the metathesis reaction IrF₆(g) + SiH₃N(CH₃)₂(g) → Ir(N(CH₃)₂)F₅(g) + SiH₃F(g) was studied in ωB97X-D3(BJ), where its length of the new silicon–fluorine bond in the second reaction product equals 1.61 angstrom, its Mayer bond order of the new Si-F bond in the second product equals 1.06 and its Si Hirshfeld charge (product 2) equals 0.43 e.